Computed values

| Compound | Space group | Theory | Remark | Computed bandgap energy Eg from HISS [eV] | Computed excess of the smallest direct bandgap over the fundamental bandgap at the HISS level [eV] |
|---|---|---|---|---|---|
| Na19Sm13Bi8O40 | P1 | HISS | 4f levels left out | 1.75 | 0.02 |